Computed values

TbMgSn (I4/mmm, No. 139), (101) surface plane, Tb-terminated, with Sn beneath | r²SCAN | work function: 2.86 eV
La2O2Se (P-3m1), Zr on La's site, in the growth that favours it most | r2SCAN with HSE06 band edges | formation energy with Fermi level at valence band top (charge +2): -1.52 eV | formation energy with Fermi level at valence band top (charge +1): -1.83 eV
ordered Hf$_{0.5}$Zr$_{0.5}$O$_2$ (Pc, No. 7), (La$_\text{Hf}$–Ti$_\text{Hf}$) defect complex, chemically ordered alloy | HSE06 (remark: the host may rearrange around La_Hf–Ti_Hf(+2)) | net spin moment (charge +2): 3 μB
CuAlSe$_{0.214}$S$_{1.786}$ (I-42d, No. 122), disordered solid solution | r²SCAN | mean nearest neighbour distances (Cu–S): 2.31 Å | mean nearest neighbour distances (Cu–Se): 2.43 Å | mean nearest neighbour distances (Al–S): 2.27 Å | mean nearest neighbour distances (Al–Se): 2.37 Å